DFT results

Task: estimate the DFT (PBEsol) result for B7NP6 in R3.
Answer: C13 51.37 GPa, C33 461.3 GPa, C44 162.0 GPa, polycrystalline Poisson's ratio ν (Hill average) 0.141, Vickers hardness predicted by an empirical model 26.50 GPa and longitudinal wave speed c$_{L}$ in a polycrystal 11.67 km/s

Q: What does DFT (PBEsol) give for D022 niobium trialuminide in I4/mmm?
A: The C13 is 50.21 GPa, the C33 is 285.6 GPa, the C44 is 110.3 GPa, the polycrystalline Poisson's ratio ν (Hill average) is 0.175, the longitudinal wave speed c$_{L}$ in a polycrystal is 7.814 km/s and the isotropic aggregate V$_{S}$ is 4.904 km/s.

Task: estimate the DFT (PBEsol) result for GaGe$_{2}$P in I$\bar{4}$2d.
Answer: C13 46.88 GPa, C33 110.4 GPa, C44 57.99 GPa, polycrystalline Poisson's ratio ν (Hill average) 0.226, Vickers hardness predicted by an empirical model 6.985 GPa and longitudinal wave speed c$_{L}$ in a polycrystal 5.260 km/s

Task: estimate the DFT (PBEsol) result for MgAg2GeS4 in I-4.
Answer: C13 57.15 GPa, C33 78.78 GPa, C44 21.97 GPa, polycrystalline Poisson's ratio ν (Hill average) 0.377, longitudinal wave speed c$_{L}$ in a polycrystal 4.564 km/s and isotropic aggregate V$_{S}$ 2.029 km/s